Relaxed structures from a DFT study of randomly placed Cu atoms on Ni sites in NiAl (Pm-3m); 6.1 per 100 lattice sites, or 12% of the Ni sites

They can include metastable forms, forms that only their symmetry keeps from distorting, and reference structures, such as a clean host or a free molecule. Many lattices were held, and may come from another functional. Learned potentials proposed many of the starting structures, and made any amorphous part.

A periodic cell (106 Al, 13 Cu and 93 Ni atoms), relaxed in PBEsol with the lattice free:
212
Lattice="0.0011 -11.5256 5.7382 2.8614 -5.7456 -11.4415 14.359 2.8804 2.8696" pbc="T T T"
Al 4.315 -7.177 -9.983
Ni 2.844 -8.641 -8.564
Ni 5.734 -8.633 -8.566
Ni 2.837 -5.773 -8.581
Ni 8.634 -5.771 -8.578
Ni 11.48 -5.751 -8.576
Ni 5.742 -5.744 -8.561
Ni 17.211 -2.878 -8.565
Al 4.272 -7.213 -7.165
Al 7.198 -7.215 -7.162
Al 4.256 -4.318 -7.191
Al 7.218 -4.315 -7.186
Al 4.294 -12.904 -7.126
Al 4.297 -10.066 -7.129
Al 7.177 -10.062 -7.134
Al 10.051 -10.06 -7.136
Al 10.055 -7.194 -7.137
Al 12.918 -7.193 -7.142
Al 10.051 -4.316 -7.148
Al 12.896 -4.338 -7.125
Al 15.772 -4.317 -7.102
Ni 2.866 -14.395 -5.708
Cu 5.725 -14.401 -5.711
Ni 2.858 -11.508 -5.703
Ni 5.738 -11.49 -5.69
Ni 8.619 -11.504 -5.697
Ni 11.479 -11.489 -5.7
Ni 2.857 -8.629 -5.713
Ni 5.729 -8.614 -5.717
Ni 8.616 -8.628 -5.709
Ni 11.495 -8.619 -5.715
Ni 14.34 -8.639 -5.69
Ni 17.2 -8.614 -5.695
Ni 2.862 -5.75 -5.719
Cu 5.73 -5.767 -5.73
Ni 8.611 -5.752 -5.717
Ni 11.484 -5.772 -5.712
Ni 14.343 -5.757 -5.704
Ni 2.872 -2.871 -5.728
Cu 5.718 -2.89 -5.727
Ni 8.61 -2.874 -5.721
Ni 11.497 -2.89 -5.714
Ni 14.334 -2.861 -5.706
Al 4.281 -15.859 -4.256
Al 7.175 -12.95 -4.273
Al 10.07 -12.969 -4.291
Al 4.281 -12.931 -4.259
Al 12.896 -12.928 -4.285
Al 4.295 -10.065 -4.28
Al 12.913 -10.066 -4.264
Al 7.163 -10.046 -4.299
Al 10.071 -10.042 -4.294
Al 4.281 -7.212 -4.273
Al 7.201 -7.212 -4.265
Al 10.049 -7.196 -4.277
Al 12.916 -7.191 -4.272
Al 15.776 -7.187 -4.264
Al 1.428 -4.315 -4.299
Al 4.259 -4.319 -4.255
Al 7.201 -4.337 -4.276
Al 10.07 -4.338 -4.305
Al 12.918 -4.318 -4.273
Al 15.771 -4.313 -4.268
Al 10.085 -1.434 -4.326
Al 12.916 -1.43 -4.28
Al 15.78 -1.432 -4.281
Al 7.19 -15.856 -4.249
Al 15.761 -10.048 -4.243
Ni 2.872 -14.386 -2.857
Ni 8.621 -14.384 -2.851
Ni 2.845 -11.493 -2.852
Ni 5.751 -11.517 -2.858
Ni 5.749 -8.637 -2.86
Ni 5.752 -5.741 -2.873
Ni 5.756 -2.866 -2.88
Ni 11.474 -2.87 -2.856
Ni 5.739 -14.399 -2.843
Ni 11.488 -14.398 -2.84
Cu 14.336 -14.403 -2.825
Cu 8.636 -11.489 -2.843
Ni 11.48 -11.51 -2.838
Ni 14.348 -11.518 -2.834
Ni 2.861 -8.629 -2.844
Ni 8.621 -8.641 -2.836
Ni 11.484 -8.628 -2.839
Ni 14.339 -8.624 -2.83
Ni 2.864 -5.774 -2.849
Ni 8.622 -5.756 -2.844
Ni 11.479 -5.755 -2.848
Ni 14.347 -5.751 -2.839
Ni 2.87 -2.871 -2.844
Cu 8.623 -2.87 -2.848
Ni 14.347 -2.869 -2.847
Al 1.421 -10.075 -1.456
Al 1.386 -7.194 -1.459
Al 4.343 -7.19 -1.464
Al 1.423 -4.312 -1.469
Al 7.178 -12.954 -1.423
Al 10.069 -12.981 -1.401
Al 4.284 -12.935 -1.441
Al 12.898 -12.934 -1.389
Al 15.798 -12.935 -1.385
Al 4.32 -10.09 -1.447
Al 12.917 -10.071 -1.414
Al 15.779 -10.069 -1.411
Al 7.158 -10.049 -1.403
Al 10.071 -10.046 -1.393
Al 7.18 -7.193 -1.42
Al 10.051 -7.196 -1.415
Al 12.914 -7.189 -1.417
Al 15.78 -7.187 -1.416
Al 4.331 -4.294 -1.445
Al 7.159 -4.34 -1.402
Al 10.07 -4.337 -1.406
Al 12.915 -4.315 -1.423
Al 15.782 -4.312 -1.42
Al 1.448 -1.427 -1.441
Al 4.306 -1.447 -1.422
Al 7.139 -1.447 -1.385
Al 10.091 -1.438 -1.386
Al 12.915 -1.434 -1.43
Ni 2.865 -11.523 -0.002
Ni 5.732 -11.515 -0.001
Ni 8.62 -11.526 0.005
Ni 11.47 -11.505 0.009
Ni 14.348 -11.514 0.024
Cu 2.869 -8.637 0.012
Ni 5.71 -8.62 0.017
Ni 8.611 -8.632 0.015
Ni 11.498 -8.615 0.025
Ni 14.343 -8.641 0.017
Ni 5.725 -5.766 0.02
Ni 11.485 -5.756 0.018
Ni 14.341 -5.758 0.009
Cu 2.867 -5.73 -0.01
Ni 8.621 -5.75 0.001
Ni 2.863 -2.89 0.009
Ni 5.736 -2.895 0.017
Ni 8.614 -2.88 -0.004
Ni 11.488 -2.895 0.009
Ni 14.341 -2.864 -0.002
Ni 2.87 -0.02 0.021
Ni 5.734 0.001 0.019
Ni 8.62 -0.019 -0.003
Ni 11.484 0.003 0.025
Ni 14.35 0.009 -0.008
Al 7.166 -12.94 1.422
Al 4.311 -10.117 1.446
Al 7.178 -10.074 1.403
Al 10.061 -10.052 1.429
Al 12.901 -10.095 1.433
Al 15.801 -10.097 1.433
Al 7.202 -7.176 1.426
Al 10.046 -7.193 1.449
Al 12.904 -7.173 1.436
Al 7.191 -4.319 1.438
Al 10.048 -4.32 1.443
Al 12.92 -4.318 1.448
Al 4.31 -1.451 1.44
Al 12.901 -1.459 1.423
Al 7.189 -1.449 1.437
Al 10.047 -1.447 1.443
Al 7.186 1.434 1.437
Al 10.03 1.417 1.42
Al 12.919 1.438 1.408
Al 1.45 -12.983 1.459
Al 4.283 -12.943 1.463
Al 1.451 -10.1 1.465
Al 1.418 -7.172 1.46
Al 4.322 -7.177 1.469
Al 1.432 -4.317 1.483
Al 4.327 -4.297 1.467
Ni 2.871 -11.508 2.883
Ni 5.765 -11.538 2.878
Cu 8.622 -11.51 2.89
Ni 11.473 -11.517 2.88
Ni 14.352 -11.512 2.882
Cu 5.755 -8.65 2.891
Ni 2.878 -8.633 2.892
Ni 8.605 -8.65 2.878
Ni 11.482 -8.645 2.872
Cu 14.352 -8.637 2.885
Ni 2.881 -5.767 2.887
Ni 8.62 -5.761 2.876
Ni 11.484 -5.754 2.88
Ni 14.365 -5.756 2.892
Ni 5.764 -5.746 2.875
Ni 5.769 -2.884 2.869
Ni 8.626 -2.884 2.869
Ni 11.479 -2.875 2.861
Ni 14.361 -2.873 2.88
Ni 11.489 0 2.866
Cu 14.353 -0.004 2.878
Al 1.427 -10.127 4.317
Al 4.313 -10.126 4.315
Al 10.072 -10.059 4.328
Al 12.896 -10.101 4.322
Al 4.319 -7.16 4.317
Al 7.205 -7.179 4.327
Al 10.046 -7.195 4.304
Al 12.88 -7.197 4.31
Al 10.052 -4.321 4.307
Al 12.898 -4.299 4.291
Al 12.892 -1.462 4.322
Al 7.182 -10.084 4.357
Ni 8.631 -8.652 5.736
Ni 14.341 -8.655 5.741
Ni 5.736 -8.637 5.748
Ni 11.481 -8.625 5.749
Cu 14.358 -5.757 5.749
Ni 11.486 -5.753 5.752
Al 12.919 -7.204 7.185

A periodic cell (106 Al, 13 Cu and 93 Ni atoms), relaxed in PBEsol with the lattice free:
212
Lattice="-2.859 5.7399 -11.4605 2.8593 -11.471 -5.7259 -14.3819 -2.8941 0.0098" pbc="T T T"
Ni -0.017 -5.731 -17.158
Al -12.93 -7.161 -15.762
Al -10.096 -7.155 -15.759
Al -7.163 -7.155 -15.76
Al -7.215 -4.345 -15.753
Al -1.455 -4.273 -15.769
Al -4.309 -7.175 -15.742
Al -4.266 -4.346 -15.749
Ni -11.527 -8.608 -14.298
Cu -8.637 -8.606 -14.314
Ni -14.391 -5.745 -14.322
Ni -11.51 -5.729 -14.315
Ni -8.626 -5.746 -14.32
Ni -5.748 -5.727 -14.318
Ni -2.855 -5.742 -14.307
Cu -0.004 -5.723 -14.317
Ni -14.386 -2.886 -14.324
Cu -11.5 -2.881 -14.319
Ni -8.612 -2.876 -14.329
Cu -5.738 -2.875 -14.315
Ni -2.88 -2.864 -14.319
Al -12.953 -10.099 -12.881
Al -10.074 -10.095 -12.883
Al -7.171 -7.155 -12.867
Al -4.31 -7.17 -12.886
Al -1.455 -7.189 -12.865
Al -12.954 -7.138 -12.879
Al -10.076 -7.139 -12.884
Al -12.967 -4.331 -12.86
Al -10.045 -4.328 -12.862
Al -7.203 -4.329 -12.861
Al -4.288 -4.327 -12.861
Al -1.457 -4.277 -12.866
Al -15.836 -1.474 -12.857
Al -12.96 -1.476 -12.86
Al -10.039 -1.468 -12.859
Al -4.282 -1.416 -12.86
Al -1.437 -1.428 -12.887
Al -7.151 1.445 -12.866
Al -4.301 1.435 -12.887
Al -7.174 -1.443 -12.843
Cu -11.522 -8.609 -11.463
Ni -8.653 -8.606 -11.471
Ni -5.757 -8.597 -11.471
Ni -2.881 -8.612 -11.453
Ni 0.003 -8.601 -11.461
Ni 0.007 -5.73 -11.462
Ni -5.738 -2.883 -11.452
Ni -14.378 -0.024 -11.46
Ni -8.615 0.002 -11.451
Ni -2.868 2.867 -11.452
Ni -14.396 -5.755 -11.436
Ni -8.63 -5.761 -11.437
Ni -2.864 -5.752 -11.444
Ni -11.51 -5.733 -11.433
Ni -5.741 -5.736 -11.442
Ni -14.382 -2.891 -11.442
Ni -11.5 -2.893 -11.436
Ni -8.618 -2.884 -11.448
Ni -2.879 -2.86 -11.442
Cu -11.497 -0.014 -11.443
Ni -5.741 -0.006 -11.448
Ni -2.871 0.003 -11.434
Ni -14.385 2.845 -11.435
Ni -11.494 2.852 -11.408
Ni -8.599 2.856 -11.443
Ni -5.727 2.855 -11.447
Al -7.206 -10.007 -10.062
Al -4.323 -10.011 -10.06
Al -12.969 -10.081 -9.998
Al -10.081 -10.054 -10.02
Al -12.966 -7.166 -9.999
Al -10.058 -7.168 -10
Al -7.191 -7.181 -10.02
Al -4.316 -7.177 -10.024
Al -1.437 -7.177 -10.026
Al -12.95 -4.319 -10.01
Al -10.061 -4.315 -10.012
Al -7.187 -4.31 -10.021
Al -4.308 -4.307 -10.018
Al -1.44 -4.303 -10.022
Al -12.96 -1.474 -9.993
Al -10.037 -1.472 -9.997
Al -7.178 -1.446 -10.015
Al -4.313 -1.441 -10.014
Al -1.439 -1.432 -10.02
Al -15.802 1.39 -10.027
Al -12.978 1.417 -10.01
Al -10.014 1.426 -10.011
Al -7.168 1.426 -10.011
Al -4.306 1.426 -10.017
Al -1.432 1.439 -10.02
Al -4.317 4.28 -10.034
Ni -11.511 -11.498 -8.585
Cu -8.633 -11.499 -8.579
Cu -5.789 -11.494 -8.588
Ni -11.516 -8.622 -8.597
Ni -8.638 -8.624 -8.59
Ni -5.762 -8.62 -8.591
Ni -2.881 -8.626 -8.585
Ni -0.01 -8.615 -8.588
Ni -8.63 -5.755 -8.587
Ni -2.867 -5.755 -8.604
Ni -11.508 -5.75 -8.59
Ni -5.759 -5.743 -8.6
Ni 0.009 -5.728 -8.607
Ni -14.391 -2.894 -8.578
Ni -11.504 -2.886 -8.586
Ni -8.614 -2.891 -8.579
Ni -5.746 -2.881 -8.581
Ni -2.874 -2.871 -8.593
Ni -0.012 -2.858 -8.589
Ni -14.373 -0.023 -8.584
Ni -11.492 -0.021 -8.605
Ni -8.626 -0.003 -8.594
Ni -5.747 -0.007 -8.587
Ni -2.867 0.008 -8.598
Ni -8.609 2.872 -8.58
Ni -5.736 2.863 -8.582
Ni -2.875 2.86 -8.597
Al -12.95 -10.062 -7.156
Al -1.399 -10.05 -7.164
Al 1.43 -10.041 -7.163
Al -12.946 -7.187 -7.16
Al -10.079 -7.184 -7.161
Al -7.197 -7.181 -7.163
Al -4.336 -7.16 -7.186
Al -1.422 -7.152 -7.193
Al -12.95 -4.326 -7.162
Al -10.075 -4.324 -7.163
Al -7.206 -4.337 -7.18
Al -4.285 -4.331 -7.187
Al -1.435 -4.304 -7.168
Al -12.939 -1.458 -7.157
Al -10.068 -1.449 -7.163
Al -7.201 -1.424 -7.18
Al -4.29 -1.421 -7.18
Al -1.44 -1.437 -7.164
Al -7.178 1.423 -7.16
Al -4.306 1.425 -7.158
Al -1.436 1.432 -7.163
Al -10.11 -12.948 -7.134
Al -10.109 -10.032 -7.142
Al -7.205 -10.006 -7.121
Al -4.342 -10.03 -7.144
Al -10.038 1.402 -7.142
Ni -0.005 -5.734 -5.754
Ni -8.625 -2.89 -5.757
Ni -11.531 -11.498 -5.73
Ni -8.649 -11.472 -5.745
Ni -5.767 -11.501 -5.747
Ni -2.877 -11.47 -5.742
Ni 0 -11.488 -5.729
Ni -11.526 -8.613 -5.717
Ni -8.65 -8.62 -5.725
Ni -5.75 -8.598 -5.707
Cu -2.858 -8.608 -5.731
Ni -0.019 -8.589 -5.73
Ni -8.636 -5.752 -5.727
Ni -2.871 -5.754 -5.732
Ni -11.523 -5.747 -5.727
Ni -5.752 -5.725 -5.732
Ni -14.395 -2.893 -5.738
Ni -11.515 -2.898 -5.742
Cu -5.737 -2.894 -5.739
Ni -2.863 -2.881 -5.745
Ni -0.004 -2.868 -5.737
Ni -14.375 -0.035 -5.713
Ni -11.499 -0.018 -5.719
Ni -8.621 -0.023 -5.711
Ni -5.747 -0.017 -5.716
Ni -2.869 -0.005 -5.732
Al -10.106 -10.071 -4.307
Al -7.189 -10.069 -4.307
Al -12.975 -7.208 -4.307
Al -10.084 -7.183 -4.327
Al -7.202 -7.18 -4.33
Al -4.33 -7.158 -4.309
Al 1.425 -7.164 -4.298
Al -1.401 -7.13 -4.292
Al -12.967 -4.311 -4.31
Al -10.06 -4.306 -4.312
Al -7.234 -4.32 -4.293
Al -4.268 -4.313 -4.293
Al -1.436 -4.302 -4.297
Al -12.963 -1.478 -4.312
Al -10.077 -1.495 -4.337
Al -7.203 -1.47 -4.315
Al -4.265 -1.443 -4.301
Al -1.43 -1.442 -4.301
Al -4.282 1.444 -4.32
Al -1.432 1.427 -4.299
Cu -11.513 -5.756 -2.85
Ni -2.874 -5.757 -2.851
Ni -14.381 -2.897 -2.858
Ni -11.518 -2.883 -2.861
Ni -8.634 -2.88 -2.859
Ni -5.744 -2.874 -2.874
Ni -2.874 -2.878 -2.863
Ni 0.004 -2.87 -2.861
Cu -5.745 -0.016 -2.865
Ni -2.858 -0.015 -2.866
Ni -8.643 -5.761 -2.838
Cu -5.768 -5.737 -2.846
Ni -0.001 -5.728 -2.849
Al -12.975 -4.309 -1.403
Al -10.077 -4.284 -1.422
Al -7.196 -4.276 -1.419
Al -10.076 -1.495 -1.386
Al -7.184 -1.487 -1.39
Al -4.286 -1.465 -1.407
Al -1.432 -1.442 -1.433

A periodic cell (106 Al, 13 Cu and 93 Ni atoms), relaxed in PBEsol with the lattice free:
212
Lattice="-0.0089 -5.712 11.491 -8.6092 8.5988 5.7675 -11.4657 -8.5912 -2.8754" pbc="T T T"
Al -12.856 -7.147 -1.436
Al -10.054 -7.143 -1.418
Ni -11.472 -8.597 0.012
Ni -14.333 -5.731 0.007
Ni -11.487 -5.721 0.027
Ni -8.633 -5.743 0.009
Ni -8.626 -2.858 0.001
Ni -5.745 -2.866 -0.009
Al -10.043 -7.154 1.447
Al -15.769 -4.286 1.45
Al -7.201 -4.309 1.423
Al -4.301 -4.333 1.404
Al -7.216 -1.424 1.403
Al -4.303 -1.426 1.368
Al -1.384 -1.423 1.396
Al -4.318 1.468 1.423
Al -12.885 -7.128 1.47
Al -12.908 -4.28 1.451
Al -10.044 -4.283 1.45
Al -12.907 -1.427 1.452
Al -10.047 -1.418 1.452
Ni -11.465 -8.574 2.885
Ni -8.614 -8.592 2.864
Ni -14.331 -5.703 2.893
Ni -11.466 -5.703 2.889
Ni -8.61 -5.715 2.872
Ni -5.747 -5.697 2.868
Ni -17.196 -2.862 2.899
Ni -14.34 -2.852 2.888
Cu -5.744 -2.858 2.874
Ni -11.476 -2.846 2.887
Ni -8.604 -2.84 2.871
Cu -2.853 -2.847 2.863
Cu -17.207 0.004 2.893
Ni -14.361 0.005 2.9
Ni -11.474 0.009 2.894
Ni -8.586 0.003 2.894
Cu -5.749 0 2.887
Cu -2.863 0.011 2.879
Ni -8.591 2.857 2.896
Ni -5.735 2.864 2.887
Al -12.904 -10.009 4.31
Al -10.037 -10.015 4.3
Al -7.195 -7.168 4.283
Al -12.906 -7.144 4.317
Al -10.041 -7.141 4.304
Al -15.771 -4.286 4.331
Al -12.909 -4.276 4.322
Al -10.046 -4.277 4.314
Al -7.219 -4.288 4.314
Al -4.279 -4.309 4.327
Al -12.911 -1.422 4.327
Al -10.043 -1.421 4.322
Al -12.889 1.413 4.35
Al -10.038 1.436 4.324
Al -7.187 1.459 4.345
Al -10.033 4.292 4.328
Al -7.164 4.297 4.324
Al -18.657 -1.445 4.351
Al -15.758 -1.446 4.353
Al -7.214 -1.424 4.365
Al -4.307 -1.42 4.387
Al -1.394 -1.424 4.357
Al -15.787 1.428 4.375
Al -4.303 1.484 4.361
Al -12.869 4.296 4.368
Ni -11.478 -11.45 5.72
Ni -14.338 -8.577 5.744
Ni -11.459 -8.569 5.729
Ni -8.613 -8.576 5.729
Ni -11.483 -5.707 5.743
Ni -8.625 -5.716 5.747
Cu -5.74 -5.719 5.745
Ni -2.87 -2.859 5.744
Ni -14.336 -5.718 5.752
Ni -17.213 -2.854 5.766
Ni -14.333 -2.859 5.777
Ni -8.619 -2.865 5.767
Ni -5.744 -2.873 5.755
Ni -11.474 -2.849 5.758
Ni -17.23 0.001 5.778
Ni -14.347 0.012 5.774
Ni -11.465 0.001 5.771
Ni -8.612 0.016 5.772
Ni -5.743 0.022 5.76
Ni -2.865 0.016 5.756
Ni -14.338 2.863 5.771
Ni -11.457 2.856 5.769
Ni -8.606 2.875 5.764
Ni -5.744 2.88 5.772
Ni -11.464 5.73 5.782
Ni -8.598 5.726 5.754
Al -12.881 -9.983 7.159
Al -10.058 -10.024 7.152
Al -15.774 -7.15 7.185
Al -12.909 -7.148 7.185
Al -10.067 -7.13 7.164
Al -7.202 -7.137 7.157
Al -4.285 -7.128 7.2
Al -15.778 -4.29 7.19
Al -12.907 -4.286 7.191
Al -10.051 -4.285 7.19
Al -7.197 -4.268 7.206
Al -4.286 -4.265 7.207
Al -1.452 -4.274 7.165
Al -18.647 -1.428 7.207
Al -15.779 -1.42 7.196
Al -12.91 -1.42 7.193
Al -10.042 -1.423 7.191
Al -7.172 -1.42 7.192
Al -4.306 -1.42 7.195
Al -15.786 1.444 7.206
Al -12.908 1.437 7.201
Al -10.041 1.44 7.201
Al -7.173 1.448 7.197
Al -4.305 1.446 7.2
Al -10.017 4.283 7.184
Al -7.171 4.309 7.204
Ni -11.462 -11.427 8.606
Ni -8.591 -11.426 8.624
Ni -14.34 -8.584 8.618
Ni -11.465 -8.579 8.618
Cu -8.624 -8.591 8.633
Cu -5.749 -8.568 8.635
Ni -17.211 -5.724 8.626
Ni -14.352 -5.728 8.618
Ni -11.476 -5.718 8.621
Ni -8.604 -5.732 8.614
Ni -5.76 -5.727 8.619
Ni -2.866 -5.717 8.625
Ni -14.353 -2.864 8.622
Ni -11.481 -2.85 8.634
Ni -5.741 -2.856 8.619
Ni -17.2 -2.846 8.625
Ni -8.61 -2.85 8.621
Ni -2.863 -2.844 8.628
Ni -14.357 0.027 8.624
Ni -11.47 0.006 8.633
Ni -8.599 0.02 8.619
Ni -5.752 0.019 8.613
Ni -11.474 2.883 8.634
Ni -8.599 2.886 8.628
Ni -5.744 2.878 8.636
Ni -8.632 5.731 8.651
Al -18.62 -4.269 10.045
Al -12.931 -4.307 10.036
Al -10.029 -4.3 10.032
Al -4.328 -4.294 10.035
Al -1.432 -4.279 10.05
Al -12.952 -1.418 10.022
Al -10.011 -1.415 10.025
Al -4.323 -1.4 10.035
Al -12.916 1.449 10.028
Al -10.017 1.465 10.046
Al -12.89 -9.984 10.077
Al -10.073 -10.027 10.081
Al -7.202 -10.026 10.116
Al -15.775 -7.147 10.059
Al -12.912 -7.147 10.057
Al -10.071 -7.124 10.077
Al -7.186 -7.1 10.098
Al -4.285 -7.121 10.074
Al -15.779 -4.289 10.058
Al -7.184 -4.272 10.058
Al -15.782 -1.418 10.06
Al -7.178 -1.416 10.06
Al -7.173 1.441 10.066
Al -10.018 4.284 10.096
Al -7.174 4.305 10.072
Ni -14.335 -8.58 11.493
Ni -11.472 -8.559 11.51
Ni -17.22 -5.725 11.497
Ni -14.347 -5.712 11.498
Ni -11.486 -5.7 11.5
Ni -8.632 -5.685 11.495
Ni -5.743 -5.689 11.5
Ni -2.856 -5.686 11.497
Ni -17.218 -2.853 11.491
Cu -11.474 -2.862 11.49
Ni -14.331 -2.847 11.488
Ni -8.633 -2.837 11.489
Ni -5.75 -2.837 11.481
Cu -2.868 -2.824 11.488
Ni -14.345 0.021 11.511
Cu -11.482 0.021 11.486
Ni -8.62 0.009 11.504
Ni -5.732 -0.001 11.488
Ni -11.464 2.868 11.515
Ni -8.601 2.862 11.523
Ni -8.608 5.728 11.527
Al -15.759 -7.162 12.922
Al -15.784 -4.285 12.899
Al -12.92 -4.32 12.947
Al -18.637 -4.235 12.945
Al -7.201 -4.248 12.913
Al -15.802 -1.43 12.886
Al -12.917 -1.419 12.945
Al -7.176 -1.417 12.937
Al -7.152 1.415 12.916
Al -10.033 -4.295 12.967
Al -10.012 -1.422 12.98
Al -4.328 -1.393 12.956
Al -10.039 1.444 12.952
Ni -20.062 -5.691 14.367
Cu -14.37 -2.857 14.398
Ni -11.493 -2.846 14.379
Ni -11.484 0.007 14.392
Ni -8.614 0.014 14.383
Ni -5.753 0.02 14.387
Cu -8.585 2.879 14.385
Al -10.062 1.433 15.836
Al -7.175 1.411 15.824
